* Co2 Ru1 Ta1 [No. 123]: DFT (PBEsol) calculated band gap 0.0 eV
* cubic PbTiO3, started as Pm-3m: DFT (LDA) (remark: doubtful: it includes the strain energy of another functional's geometry) energy relative to the P4mm structure -9.86 meV/atom
* Nb1 O6 Pb2 Sc1 [No. 38]: DFT (PBE) formation energy -2.3 eV per atom
* La1 Mn2 O6 Sc1 [No. 164]: DFT (PBE) (remark: doubtful: it includes the strain energy of another functional's geometry) formation energy -2.6 eV per atom